Zn3TeS2 in Cmc2_1 by r²SCAN+rVV10 -> mean atomic volume 22 A^3/atom
La8ReZn7C8 in Cm by DFT (r2SCAN) -> bulk modulus K 71 GPa
(11-21) TmCuAl surface in P-62m by DFT (r2SCAN) -> surface energy γ 1.5 J m⁻²
CuFeO3 in P-1 by r²SCAN+U+rVV10 -> magnetic moment 0.0 μ_B/atom